Calculated properties

Q: What does HSE06@PBE give for Al4GeO8 (C2/m)?
A: The calculated direct gap Eg,dir is 5.871 eV.

Q: What does HSE06@PBE give for W2MoO9 (#65) (biaxially strained by +1% in the (001) plane)?
A: The calculated direct gap Eg,dir is 2.527 eV.